{"formula": "TiOBr", "sg": "#59", "case": "2D sheet, 2L", "xc": "rev-vdW-DF2", "near-Fermi-level density of states (DOS, window half-width ≈ 0.2 eV) [states/eV per atom]": 0.561}
{"formula": "B1 ScSb", "xc": "PW91", "near-Fermi-level density of states (DOS, window half-width ≈ 0.2 eV) [states/eV per atom]": 0.179, "avg. Fermi velocity vF [10⁵ m/s]": 6.617}
{"formula": "(111)-oriented AuCu3-type In3Y surface", "case": "7.9-Å-thick slab", "xc": "GGA-PBEsol", "remark": "doubtful", "near-Fermi-level density of states (DOS, window half-width ≈ 0.2 eV) [states/eV per atom]": 0.612}
{"formula": "(110)-oriented NiNbSi surface", "sg": "#216", "case": "6.0-Å-thick slab", "xc": "r²SCAN", "near-Fermi-level density of states (DOS, window half-width ≈ 0.2 eV) [states/eV per atom]": 0.508}
{"formula": "bcc Fe", "sg": "Im-3m", "case": "(001) surface, 9.9 Å film", "xc": "GGA-PBEsol", "near-Fermi-level density of states (DOS, window half-width ≈ 0.2 eV) [states/eV per atom]": 1.152, "electron spin polarization in an energy window around EF [%]": -13.42, "largest local spin magnetic moment μ_spin [μ_B]": 2.880}
{"formula": "HfZrSi2", "sg": "Pmc21", "case": "(010) surface, 10.5 Å film", "xc": "r²SCAN", "near-Fermi-level density of states (DOS, window half-width ≈ 0.2 eV) [states/eV per atom]": 0.583}
{"formula": "(001)-oriented NiCoGeSi surface", "sg": "#4", "case": "13.6-Å-thick slab", "xc": "GGA-PBE", "near-Fermi-level density of states (DOS, window half-width ≈ 0.2 eV) [states/eV per atom]": 0.475}
{"formula": "(110)-oriented Pt2Mo-type Ni2V surface", "case": "10.2-Å-thick slab", "xc": "revPBE", "near-Fermi-level density of states (DOS, window half-width ≈ 0.2 eV) [states/eV per atom]": 0.920}
{"formula": "(0001)-oriented hcp La surface", "sg": "#194", "case": "14.9-Å-thick slab", "xc": "GGA-PBEsol", "near-Fermi-level density of states (DOS, window half-width ≈ 0.2 eV) [states/eV per atom]": 2.443}
{"formula": "(100)-oriented TiLaSi2 surface", "sg": "#31", "case": "9.3-Å-thick slab", "xc": "LDA", "near-Fermi-level density of states (DOS, window half-width ≈ 0.2 eV) [states/eV per atom]": 0.772}
{"formula": "(100)-oriented Pd2CaAs2 surface", "sg": "#139", "case": "6.4-Å-thick slab", "xc": "r²SCAN", "near-Fermi-level density of states (DOS, window half-width ≈ 0.2 eV) [states/eV per atom]": 0.386}
{"formula": "(010)-oriented MoZr3C4 surface", "sg": "#12", "case": "4.9-Å-thick slab", "xc": "r2SCAN+rVV10", "near-Fermi-level density of states (DOS, window half-width ≈ 0.2 eV) [states/eV per atom]": 0.389}